DFT results

crystal	symmetry	system	method	remark	ΔE<sub>sub</sub> [eV]
TlScGeBr6	P312, #149	Pb incorporated on the Tl sublattice, on 1 of 6 sublattice sites	PBEsol	-	1.6
titanium sulfide TiS	P-6m2, no. 187	nitrogen replacing sulfur (N<sub>S</sub>), substituted fraction x = 1/18	r2SCAN+rVV10	-	1.5
Zr<sub>5</sub>Cu<sub>2</sub>Al intermetallic	C2/m, no. 12	gallium replacing aluminum (Ga<sub>Al</sub>), substituted fraction x = 1/4	PET-OMat-S (machine-learned potential)	-	-0.1
CaPtPdGa2	I-4m2	Sn substituting for Ga, 1 in 10	BEEF-vdW	doubtful: it includes the strain energy of another functional's geometry	0.4
scandium gallium aluminum nitride ScGa<sub>5</sub>Al<sub>2</sub>N<sub>8</sub>	Cm, no. 8	silicon replacing gallium (Si<sub>Ga</sub>) (site 5 of 5), substituted fraction x = 1/10	HSE06	-	1.0
Be<sub>3</sub>Nb intermetallic	R-3m, no. 166	tungsten replacing niobium (W<sub>Nb</sub>) (16-fold site), substituted fraction x = 1/12	r2SCAN	-	-0.2
In<sub>7</sub>P<sub>3</sub>As<sub>3</sub>Sb	Imm2, no. 44	sulfur replacing phosphorus (S<sub>P</sub>) (site 2 of 3), substituted fraction x = 1/6	HSE06	doubtful: it includes the strain energy of another functional's geometry	0.3
MgPt<sub>3</sub> intermetallic	Cmmm, no. 65	lithium replacing magnesium (Li<sub>Mg</sub>), substituted fraction x = 1/8	MACE-MPA-0 (machine-learned potential)	-	0.4
Cu<sub>3</sub>SbS<sub>4</sub>	Pmn2<sub>1</sub>, no. 31	germanium replacing antimony (Ge<sub>Sb</sub>), substituted fraction x = 1/4	r2SCAN	-	-1.0
Sn<sub>5</sub>Ge<sub>3</sub>Si<sub>4</sub>	Pm, no. 6	gallium replacing silicon (Ga<sub>Si</sub>) (next to 2 Ge and 2 Si), substituted fraction x = 1/8	PET-OMat-S (machine-learned potential)	-	-0.3
Ra2VNbO6	I4/mmm	La substituting for Ra, 1 in 6	PBEsol	not the ground state	-1.1
Rh4CuAl3	Pmmm	Pt substituting for Rh (next to 8 Al and 6 Rh), 1 in 16	optB88-vdW	doubtful: it includes the strain energy of another functional's geometry	-0.1